Simulation summary

## platinum dialuminide (space group No. 225), fluorite structure, equibiaxial tensile strain in the (100) plane, relaxed along the plane normal
GGA-PBEsol results
remark: not checked against measurements; in r2SCAN an instability sets in before the peak
ideal biaxial tensile strength σid (first peak in true stress): 23.7 GPa
biaxial engineering strain at peak stress: 26 %